Simulation summary

Formula & Space group & System & Method & Result \\
\hline
Co$_{6}$Fe$_{5}$Si & Immm & (001)-oriented surface, film thickness 5.9 Å & PBEsol+DMFT & largest long-lived d-shell local moment in the paramagnetic state 2.657 Bohr magnetons; max. instantaneous d moment 2.837 Bohr magnetons \\
Ir$_{3}$V & Pm$\bar{3}$m & - & PBEsol+DMFT & largest long-lived d-shell local moment in the paramagnetic state 0.154 Bohr magnetons; max. instantaneous d moment 1.819 Bohr magnetons; quasiparticle mass enhancement 1.095 \\
CoIrSrSi$_{2}$ & I$\bar{4}$m2 & - & PBEsol+DMFT & largest long-lived d-shell local moment in the paramagnetic state 0.101 Bohr magnetons; max. instantaneous d moment 1.366 Bohr magnetons; quasiparticle mass enhancement 1.140 \\
Pt$_{2}$FeW & P4/mmm & Hf dopant on a W site (Hf$_{W}$), site fraction 1/8 & PBEsol+DMFT & largest long-lived d-shell local moment in the paramagnetic state 2.683 Bohr magnetons; max. instantaneous d moment 2.866 Bohr magnetons \\
Ti2VCN2 & I4/mmm & - & PBEsol+DMFT & largest long-lived d-shell local moment in the paramagnetic state 0.320 Bohr magnetons; max. instantaneous d moment 1.791 Bohr magnetons \\
AlMn$_{5}$ & Cmmm & - & PBEsol+DMFT & largest long-lived d-shell local moment in the paramagnetic state 2.644 Bohr magnetons; max. instantaneous d moment 3.037 Bohr magnetons \\
ZnCoY$_{2}$ & Fm$\bar{3}$m & - & PBEsol+DMFT & largest long-lived d-shell local moment in the paramagnetic state 0.458 Bohr magnetons; max. instantaneous d moment 1.518 Bohr magnetons \\
AgNiO2 & - & (100) film, about 10 Å thick (on the ordered crystal's own axes), with S for the outermost O & PBEsol+DMFT & largest long-lived d-shell local moment in the paramagnetic state 1.091 Bohr magnetons; max. instantaneous d moment 1.450 Bohr magnetons \\
Ga$_{5}$NiIr$_{6}$ & - & (001)-oriented slab, ≈13-Å-thick layer, film plane {110} in the underlying cubic frame, outermost Ga exchanged for In & PBEsol+DMFT & largest long-lived d-shell local moment in the paramagnetic state 0.326 Bohr magnetons; max. instantaneous d moment 1.083 Bohr magnetons; quasiparticle mass enhancement 1.243 \\
L21 AlFeCo$_{2}$ & - & - & PBEsol+DMFT & largest long-lived d-shell local moment in the paramagnetic state 2.568 Bohr magnetons; max. instantaneous d moment 2.778 Bohr magnetons \\
V$_{5}$S$_{8}$ & C2/m & Ni dopant on a S site (Ni$_{S}$) (site 2 of 3), site fraction 1/16 & PBEsol+DMFT & largest long-lived d-shell local moment in the paramagnetic state 2.152 Bohr magnetons; max. instantaneous d moment 2.528 Bohr magnetons \\
SnNi2Se3 & P-3m1 & - & PBEsol+DMFT & largest long-lived d-shell local moment in the paramagnetic state 0.311 Bohr magnetons; max. instantaneous d moment 1.091 Bohr magnetons; quasiparticle mass enhancement 1.312 \\